{"formula": "Cr1 Pd4", "sg": "I4/m", "xc": "HSE06", "remark": "not the ground state", "net magnetic moment μ [μB/atom]": 0.7}
{"formula": "Al5 Mo1", "sg": "P6322", "case": "W_Al (site 3 of 3), sublattice concentration 1/30", "xc": "r2SCAN", "lattice parameter a [Å]": 4.875, "c [Å]": 8.849, "mean distance between the dopant and its 12 nearest neighbours [Å]": 2.776, "volumetric strain based on volume per atom [%]": 0.066}
{"formula": "As2 Ca3 P1 S3 Y3", "sg": "Cm", "xc": "AM05", "hole effective mass (harmonic mean over directions) [m0]": 0.384}
{"formula": "ScZnIn", "sg": "P-62m", "case": "(10-10) surface, 6.6 Å film", "xc": "HSE06", "electron work function [eV]": 3.9}